We ran optB88-vdW//rev-vdW-DF2 on the reaction Ru(CH2CHCH2)2(cod)* → Ru(CH2CHCH2)2* + cod* on Ru(0001) precovered with 7.5 CO per nm² (1.59 nm² cell, cod: 1,5-cyclooctadiene) (remark: the same calculation in rev-vdW-DF2 missed its lab check on clean surfaces' barriers; only an estimate, as no saddle converged; the clean surface's value is doubtful) and found that its change in apparent activation energy relative to the clean surface, both measured from the gas phase is 0.64 eV.